Calculated properties

amorphous SiO2 with 4.1 OH per 100 Å² of surface, reaction O-H* + Ti(NMe2)4 → O-Ti(NMe2)3* + HNMe2 (Ti(NMe2)4 = tetrakis(dimethylamido)titanium) at a full inhibitor layer of acetic acid (bound by AcOH + OH* → C2H3O2* + H2O; 3.4 per nm²), at a gas pressure of 10 Pa, in a 1.45 nm² simulation cell by transition-state theory on optB88-vdW//r2SCAN+rVV10 (remark: not checked against measurements; from a constrained structure, not a true saddle; one patch of a glass that a learned potential made; the slab has a lower form; with estimated vibrations) → log10 of the forward rate constant from the adsorbed state (s⁻¹) at 250 °C 0.6